| Compound | Space group | System | Theory | Remark | Result |
|---|---|---|---|---|---|
| 6H-perovskite LiBa3Ru2O9 | - | Mo_{Ru}, substituted fraction x = 1/4 | GGA-PBE | not the ground state; doubtful | DOS near EF (about ±0.4 eV) 0.242 states/eV per atom; near-EF spin polarization 52.48 %; total magnetization of the cell 8 Bohr magnetons; max. atomic spin moment ms 1.256 Bohr magnetons |
| magnesium metastannate (MgSnO3) | R32 | - | r²SCAN | - | formation energy -2.38 eV/atom |
| Cu15Al4 | P4/mmm | - | optB88-vdW | - | DOS near EF (about ±0.4 eV) 0.302 states/eV per atom |
| marcasite lithium superoxide | - | (0 0 1)-oriented surface, 5.3 Å thick film | PET-OMat-S (machine-learned potential) | - | surface energy γ 0.27 J m-2 |
| L12-ordered AgAu3 | - | - | EAM (force field) | - | mixing energy relative to Au and Ag in the Fm-3m structure -3.975 meV per atom |
| orthorhombic SrCuO2 | - | (0 0 1)-oriented surface, 4.0 Å thick film | GGA-PBE | - | ionization potential (IP) 4.22 eV |
| In3P2Sb | P3m1 | (11-20)-oriented surface, 6.5 Å thick film | GGA-PBEsol | - | ionization potential (IP) 5.01 eV |
| ordered Sn0.25Si0.25Ge0.5 | R3m | Vac_{Ge}^× (next to 1 Si and 3 Sn), 28-atom supercell, referenced to the pure elements | DFT-LDA | doubtful: it includes the strain energy of another functional's geometry | energy of formation 1.82 eV |
| NbAlMo | P3m1 | (11-20)-oriented surface, 4.5 Å thick film | r2SCAN+SOC | doubtful: it includes the strain energy of another functional's geometry | surface energy γ 2.31 J m-2 |
| α-LiSiNO | - | Vac_{N}^×, 32-atom supercell, referenced to the pure elements | GGA-PBE | - | energy of formation 5.28 eV |
| In3AsSb2 | P3m1 | Pb_{In} (next to 1 As and 3 Sb), substituted fraction x = 1/12 | GGA-PBE | doubtful: it includes the strain energy of another functional's geometry | energy of substitution 0.84 eV |
| CaBe2CS | P3m1 | - | GGA-PBE | - | cell volume per atom 13.0 Å³/atom |
| CoPd | P-6m2 | (11-20)-oriented surface, 9.3 Å thick film | GGA-PBE | - | magnetic moment per atom 1.12 μ_B/atom |
| Sc2Ge2S5 | P-3m1 | sheet, 2-layer | rev-vdW-DF2 | - | harmonic average of the effective mass of holes over crystal directions 0.761 m0 |
| PdAuSn8 | C222 | (010) surface, 17.3 Å film | r²SCAN | - | work function φ 4.09 eV |
| LiVF4 | I41/a | (110) surface, 6.9 Å film | GGA-PBE | doubtful: it includes the strain energy of another functional's geometry | surface energy γ 0.35 J m-2 |